{"formula": "hydroxylated (1̄11) face of monoclinic-phase ZrO₂ bearing 4.5 bridging OH groups per square nanometer", "case": "C atom (bonded to 2 C and N) of intact adsorbed aniline, surface coverage 0.75 nm⁻²", "xc": "PBEsol ΔSCF on r²SCAN+rVV10 geometries", "remark": "not checked against measurements; a bond of the surface opens", "core-level C 1s binding-energy shift (relative to C bonded to N and 2 C in gaseous aniline) [eV]": -0.80}
{"formula": "bare Si(100) slab with p(2×2) dimer buckling", "case": "C atom (bonded to O and Cr, and to Si of the surface) of intact adsorbed Cr(CO)6, surface coverage 0.85 nm⁻²", "xc": "r²SCAN ΔSCF on r²SCAN+rVV10 geometries", "remark": "not checked against measurements; less sure, as electrons probably drifted into a level that the hole pulls down", "core-level C 1s binding-energy shift (relative to C bonded to O and Cr in gaseous Cr(CO)6) [eV]": -2.90, "final-state (screening) part of the C 1s shift (relative to C bonded to O and Cr in gaseous Cr(CO)6) [eV]": -2.84}
{"formula": "clean Cu(111)", "case": "C atom (bonded to 3 H and N; one of 6 alike) of intact adsorbed SiH(NMe2)3, surface coverage 1.14 nm⁻²", "xc": "RPBE ΔSCF on r²SCAN+rVV10 geometries", "remark": "not checked against measurements", "core-level C 1s binding-energy shift (relative to C bonded to 3 H and N in gaseous SiH(NMe2)3, after adding the adsorbate-free surface's work function) [eV]": -0.81}
{"formula": "bare RuAl(110)", "case": "C atom (in C5MoO5; bonded to O and Mo, and to 2 Ru of the surface; one of 2 alike) of reacted Mo(CO)6 (split into C5MoO5 (on Al and Ru) and CO (on Al and Ru)), coverage 1.00 per nm²", "xc": "r²SCAN ΔSCF on r²SCAN+rVV10 geometries", "remark": "not checked against measurements; other products may be lower", "core-level C 1s binding-energy shift (relative to C bonded to O and Mo in gaseous hexacarbonylmolybdenum, after adding the adsorbate-free surface's work function) [eV]": -3.42, "initial-state part of the C 1s shift (relative to C bonded to O and Mo in gaseous hexacarbonylmolybdenum, after adding the adsorbate-free surface's work function) [eV]": -0.39, "final-state (screening) part of the C 1s shift (relative to C bonded to O and Mo in gaseous hexacarbonylmolybdenum, after adding the adsorbate-free surface's work function) [eV]": -3.03}
{"formula": "clean Ir(111)", "case": "C atom (bonded to 3 H and Al, and to Ir of the surface) of intact adsorbed AlMeCl2, surface coverage 0.98 nm⁻²", "xc": "RPBE ΔSCF on r²SCAN+rVV10 geometries", "remark": "not checked against measurements", "core-level C 1s binding-energy shift (relative to C bonded to 3 H and Al in gaseous AlMeCl2, after adding the adsorbate-free surface's work function) [eV]": -1.36}
{"formula": "amorphous Al2O3 with 7.2 OH per nm²", "case": "C atom (bonded to 3 H and C; one of 3 alike) of intact adsorbed tBuOH, coverage 0.90 per nm²", "xc": "PBEsol ΔSCF on r²SCAN+rVV10 geometries", "remark": "not checked against measurements; one small patch, and a learned potential made the glass; the surface is metastable, as it has a lower form", "core-level C 1s binding-energy shift (relative to C bonded to 3 H and C in gaseous tBuOH) [eV]": 0.27}
{"formula": "hydroxylated α-cristobalite SiO₂(101) (single silanols, 4.9 OH/nm²)", "case": "C atom (in C6H19HfN4; bonded to 3 H and N; one of 2 alike) of the adsorbed product of the step O-Hf(NEtMe)3* + N2H4 → O-Hf(NEtMe)2(NHNH2)* + HNEtMe (earlier: Hf(NEtMe)4 binds at O-H and loses NEtMe as HNEtMe), surface coverage 0.61 nm⁻²", "xc": "r²SCAN ΔSCF on r²SCAN+rVV10 geometries", "remark": "not checked against measurements; the product may have lower forms", "core-level C 1s binding-energy shift (relative to C bonded to 3 H and N in gaseous Hf(NEtMe)4) [eV]": 0.14, "initial-state part of the C 1s shift (relative to C bonded to 3 H and N in gaseous Hf(NEtMe)4) [eV]": 0.53, "final-state (screening) part of the C 1s shift (relative to C bonded to 3 H and N in gaseous Hf(NEtMe)4) [eV]": -0.39}
{"formula": "clean Mo(110)", "case": "C atom (in C2H5Zn; bonded to 2 H, C and Zn) of the adsorbed product of the step ZnEt2 → ZnEt* + Et*, surface coverage 0.89 nm⁻²", "xc": "RPBE ΔSCF on r²SCAN+rVV10 geometries", "remark": "not checked against measurements; the product may have lower forms; a charge-transfer final state, so the main line may lie higher", "core-level C 1s binding-energy shift (relative to C bonded to 2 H, C and Zn in gaseous ZnEt2, after adding the adsorbate-free surface's work function) [eV]": -1.73}
{"formula": "O-precovered Ru(0001) (0.25 ML, hcp sites, 2×2)", "case": "C atom (bonded to 2 H, C and Ru; one of 2 alike) of intact adsorbed tricarbonyl(2,3-dimethylbutadiene)ruthenium, surface coverage 0.99 nm⁻²", "xc": "r²SCAN ΔSCF on r²SCAN+rVV10 geometries", "remark": "not checked against measurements; at best metastable, as a reacted form is lower", "core-level C 1s binding-energy shift (relative to C bonded to 2 H, C and Ru in gaseous Ru(dmbd)(CO)3, after adding the adsorbate-free surface's work function) [eV]": -0.94, "initial-state part of the C 1s shift (relative to C bonded to 2 H, C and Ru in gaseous Ru(dmbd)(CO)3, after adding the adsorbate-free surface's work function) [eV]": 1.01, "final-state (screening) part of the C 1s shift (relative to C bonded to 2 H, C and Ru in gaseous Ru(dmbd)(CO)3, after adding the adsorbate-free surface's work function) [eV]": -1.95}
{"formula": "4H-SiC", "case": "vacancy-Al pair (Vac_{C}–Al_{Si}), 4H polytype, charge +1, on the C site with 4 Si at 1.89 Å and the Si site with 4 C at 1.88 to 1.89 Å, atom: C with 3 Si at 1.84 to 1.88 Å and 1 Al at 1.93 Å, 1.9 Å from the defect", "xc": "HSE06 ΔSCF on r²SCAN geometries", "remark": "such values missed their lab check", "core-level C 1s binding-energy shift (relative to the same site in the perfect crystal) [eV]": -0.16, "core-level C 1s binding-energy shift (relative to the mean over C's sites in the perfect crystal) [eV]": -0.19}
{"formula": "clean Rh(111)", "case": "C atom (in CO; bonded to O, and to 3 Rh of the surface) of the adsorbed product of the step CoCp(CO)2 → Co(C5H5)(CO)* + CO*, surface coverage 1.01 nm⁻²", "xc": "r²SCAN ΔSCF on r²SCAN+rVV10 geometries", "remark": "not checked against measurements; the product may have lower forms", "core-level C 1s binding-energy shift (relative to C bonded to O and Co in gaseous CoCp(CO)2, after adding the adsorbate-free surface's work function) [eV]": -2.42, "initial-state part of the C 1s shift (relative to C bonded to O and Co in gaseous CoCp(CO)2, after adding the adsorbate-free surface's work function) [eV]": 0.62, "final-state (screening) part of the C 1s shift (relative to C bonded to O and Co in gaseous CoCp(CO)2, after adding the adsorbate-free surface's work function) [eV]": -3.04}
{"formula": "bare non-crystalline InGaZnO₄", "case": "C atom (bonded to 2 H and C, and to Zn of the surface) of intact adsorbed GaEt3, surface coverage 0.86 nm⁻²", "xc": "HSE06 ΔSCF on r²SCAN+rVV10 geometries", "remark": "not checked against measurements; one small patch, and a learned potential made the glass; partly dissociated, with a bond stretched by over 18%; at best metastable, as a reacted form is lower", "core-level C 1s binding-energy shift (relative to C bonded to 2 H, C and Ga in gaseous GaEt3) [eV]": 0.54}
{"formula": "clean AlN(101̄0) surface", "case": "C atom (in C2H6Al; bonded to 3 H and Al) of reacted AlMe3 (split into C2H6Al (on Al and N) and CH3 (on Al)), surface coverage 1.08 nm⁻²", "xc": "HSE06 ΔSCF on r²SCAN+rVV10 geometries", "remark": "not checked against measurements; other products may be lower", "core-level C 1s binding-energy shift (relative to C bonded to 3 H and Al in gaseous AlMe3) [eV]": -0.80}
{"formula": "SiO2 on the polar faces of 4H-SiC (model 3)", "case": "C atom (bonded to 3 Si at 1.80 Å; 0.0 Å from the defect's centre; 0.7 Å into the 4H-SiC from the interface at the C face (000-1) of 4H-SiC) at a C dangling bond (backed by three Si) (charge -1; 0.7 Å into the 4H-SiC from the interface at the C face (000-1) of 4H-SiC) in a stack", "xc": "PBEsol ΔSCF on HSE06 geometries", "remark": "atoms' shifts narrowly missed their lab check; one small model of the interface", "core-level C 1s binding-energy shift (relative to the same atom without the defect) [eV]": -2.23, "initial-state part of the C 1s shift (relative to the same atom without the defect) [eV]": -1.80, "final-state (screening) part of the C 1s shift (relative to the same atom without the defect) [eV]": -0.43}
{"formula": "clean MgO(100) surface", "case": "C atom (bonded to H and 2 C; one of 5 alike) of intact adsorbed aniline, surface coverage 0.71 nm⁻²", "xc": "PBEsol ΔSCF on r²SCAN+rVV10 geometries", "remark": "not checked against measurements", "core-level C 1s binding-energy shift (relative to C bonded to H and 2 C in gaseous aniline, 1.39 and 1.40 Å from its heavy neighbours) [eV]": -0.31}
{"formula": "β-Si₃N₄(0001) (6.0 NH₂/nm², 6.0 NH/nm²)", "case": "C atom (in C10H14IrO4; bonded to O and 2 C; one of 4 alike) of the adsorbed product of the step N-H* + Ir(acac)3 → N-Ir(acac)2* + Hacac, surface coverage 0.67 nm⁻²", "xc": "HSE06 ΔSCF on r²SCAN+rVV10 geometries", "remark": "not checked against measurements; the product may have lower forms; less sure, as electrons probably drifted into a level that the hole pulls down", "core-level C 1s binding-energy shift (relative to C bonded to O and 2 C in gaseous Ir(acac)3) [eV]": -0.79}
{"formula": "clean Ta(110)", "case": "C atom (bonded to 3 H and O) of intact adsorbed MeOH, surface coverage 0.81 nm⁻²", "xc": "RPBE ΔSCF on r²SCAN+rVV10 geometries", "remark": "not checked against measurements; at best metastable, as a reacted form is lower", "core-level C 1s binding-energy shift (relative to C bonded to 3 H and O in gaseous MeOH, after adding the adsorbate-free surface's work function) [eV]": -1.36}
{"formula": "bare Co(0001)", "case": "C atom (in C4H4S; bonded to H and 2 C, and to Co of the surface; C-C 1.41 to 1.45 Å, C-surface Co 2.06 Å) of reacted thiophene (rearranged), coverage 1.19 per nm²", "xc": "PBEsol ΔSCF on r²SCAN+rVV10 geometries", "remark": "not checked against measurements; other products may be lower", "core-level C 1s binding-energy shift (relative to C bonded to H and 2 C in gaseous thiophene, after adding the adsorbate-free surface's work function) [eV]": -1.20}
{"formula": "hydroxylated hexagonal La2O3(0001), with 10.0 OH per nm²", "case": "C atom (in C6H18HfN3; bonded to 3 H and N; one of 6 alike) of the adsorbed product of the step O-H* + Hf(NMe2)4 → O-Hf(NMe2)3* + HNMe2, coverage 0.83 per nm²", "xc": "HSE06 ΔSCF on r²SCAN+rVV10 geometries", "remark": "not checked against measurements; one of several forms of this termination; the surface is metastable, as it has a lower form; the product may have lower forms; a little less sure, as it converged slowly", "core-level C 1s binding-energy shift (relative to C bonded to 3 H and N in gaseous Hf(NMe2)4) [eV]": -2.06}
{"formula": "clean W(110)", "case": "C atom (bonded to H, 2 C and Ru; one of 5 alike) of intact adsorbed RuCp2, surface coverage 0.88 nm⁻²", "xc": "PBEsol ΔSCF on r²SCAN+rVV10 geometries", "remark": "not checked against measurements; partly dissociated, with a bond stretched by over 18%", "core-level C 1s binding-energy shift (relative to C bonded to H, 2 C and Ru in gaseous RuCp2, after adding the adsorbate-free surface's work function) [eV]": -0.69}
{"formula": "(0001) face of wurtzite-structure ZnO after hydroxylation, carrying 5.6 OH bridges per nm²", "case": "C atom (in C5H7O2; bonded to 3 H and C; one of 2 alike) of reacted acetylacetone (enol) (split into C5H7O2 (on Zn) and H (on O)), surface coverage 0.92 nm⁻²", "xc": "PBEsol ΔSCF on r²SCAN+rVV10 geometries", "remark": "not checked against measurements; the slab has an unscreened polarization field; other products may be lower", "core-level C 1s binding-energy shift (relative to C bonded to 3 H and C in gaseous Hacac, 1.50 Å from its heavy neighbour) [eV]": -2.01}
{"formula": "amorphous HfO2 with 6.7 OH per nm²", "case": "C atom (bonded to 3 H and C) of intact adsorbed BuNH2, coverage 0.84 per nm²", "xc": "PBEsol ΔSCF on r²SCAN+rVV10 geometries", "remark": "not checked against measurements; one small patch, and a learned potential made the glass", "core-level C 1s binding-energy shift (relative to C bonded to 3 H and C in gaseous BuNH2) [eV]": -0.77}